DFT results

NiAs-type CoSb (P63/mmc); r²SCAN; formation energy: 0.0 eV atom⁻¹ [lab value: formation enthalpy = -41.8 kJ/mol (γ)]
TaNi₆Al (P6̄m2, hexagonal); r²SCAN; formation energy: -0.4 eV atom⁻¹
V₂FeB₆ (P6/mmm, hexagonal), spin polarization neglected; GGA-PBE; formation energy: -0.5 eV atom⁻¹
BaSiF6 (R-3m); r²SCAN0; formation energy: -4.0 eV atom⁻¹ [lab value: formation enthalpy = -2894 kJ/mol (298 K)]
Hf3BN (Cmcm); r²SCAN; formation energy: -1.1 eV atom⁻¹
ferroelectric rubidium dihydrogen orthophosphate (Fdd2, orthorhombic); HSE; formation energy: -1.9 eV atom⁻¹ [lab value: RbH2PO4 (I-42d): formation enthalpy = -1569.7 kJ/mol (298 K)]
SrFeH8 (P42/nmc); GGA-PBE; formation energy: -0.2 eV atom⁻¹
trigonal rubidium hexafluorogermanate; GGA-PBE; formation energy: -2.7 eV atom⁻¹
Ce₄Ni₁₅Al₅ (Cmmm, orthorhombic); r²SCAN; formation energy: -0.5 eV atom⁻¹
ZrNi₂Cu (Cmcm, orthorhombic); r²SCAN; formation energy: -0.3 eV atom⁻¹
K3Mg2Ti2F13 (I4/mmm); r²SCAN+U; formation energy: -3.6 eV atom⁻¹
Mn₂V₅O₈ (C2, monoclinic); r²SCAN+U; formation energy: -2.2 eV atom⁻¹
ThIrPd (I4/mmm, tetragonal); r²SCAN; formation energy: -0.9 eV atom⁻¹
Y₃Pt₂Ga₉ (Immm, orthorhombic); r²SCAN; formation energy: -0.8 eV atom⁻¹
Zr₈Rh₃Ag (P4/mmm, tetragonal); r²SCAN; formation energy: -0.5 eV atom⁻¹
potassium trichloridocuprate(II) (Pnma, orthorhombic); r²SCAN; formation energy: -1.4 eV atom⁻¹ [lab value: KCuCl3 (P21/c): formation enthalpy = -667 kJ/mol, or -1.38 eV/atom (single crystal, 298.15 K)]